aqueous-phase [Ir(C3H4N2)(OH)(H2O)4]2+, octahedral, singlet, ligand bound by 1 ring N, protonated at ring N; ligand, in any protonation state: pyrazole by ωB97M-V/SMD//B3LYP-D4 with no outer waters -> Ir IAO atomic charge 1.32 e, intrinsic atomic orbital charge on the pyrazole ligand 0.31 e, mean net charge per inner-sphere water molecule in the intrinsic atomic orbital basis 0.23 e, partial charge on the hydroxide ligand from intrinsic atomic orbital analysis -0.54 e, maximum hydrogen IAO charge 0.452 e
[Ir(C3H2O4)(H2O)4]+ in water, octahedral, singlet, ligand bound by 2 carboxyl O; ligand, in any protonation state: malonate by ωB97M-V/SMD//B3LYP-D4 with no outer waters -> Ir IAO atomic charge 1.37 e, net IAO partial charge on the bound malonate -1.31 e, mean net charge per inner-sphere water molecule in the intrinsic atomic orbital basis 0.24 e, maximum hydrogen IAO charge 0.453 e